| formula | case | method | remark | O 1s core ionization energy (relative to the vacuum level of the surface with no adsorbate, calibrated using one experimental peak) [eV] |
|---|---|---|---|---|
| β-Si3N4(0001) with 6.0 Si-H and 6.0 NH per nm² | O atom (bonded to N of the surface) of reacted O3 (split into OH (with H from the slab, on Si), O (on Si) and O (on N)), adsorbate coverage of 0.67 per nm² | PBEsol ΔSCF on r2SCAN+rVV10 geometries | its lab check passed, but had no case like this; other products may be lower; less sure, as electrons probably drifted into a level that the hole pulls down | 536.83 |